Simulation summary

α-cristobalite SiO2(101) with 4.9 single silanols per nm², reaction O-W(NtBu)2(NMe2)* + NH2 → O-W(NtBu)2(NMeCH2)* + NH3 (hydrogen abstraction by a radical; following O-H* + W(NtBu)2(NMe2)2 → O-W(NtBu)2(NMe2)* + HNMe2; the grafted W is bonded to one O of the surface), 1.63 nm² cell | rev-vdW-DF2//r2SCAN+rVV10 (remark: not checked against measurements; depends by tenths of an eV on whether the radical is hydrogen-bonded; depends on whether the radical takes a hydrogen bond) | ΔE‡ relative to the adsorbed reactants: -0.03 eV | energy of the transition state with respect to the infinitely separated reactants: -0.20 eV | reverse barrier height measured from the adsorbed product state: 0.90 eV | overall barrier Eb (biggest climb from any state to a downstream state, up to and including desorption): 0.15 eV